## HBr + clean bixbyite Y2O3(111) system, coverage 0.52 per nm², reacted: split into Br (on Y) and H (on O), 1 Br-H bond opened
HSE06-D3//r2SCAN+rVV10 results
remark: not checked against measurements; other products may be lower
adsorption energy with surface reaction, referenced to the gas-phase molecule (exothermic negative): -3.77 eV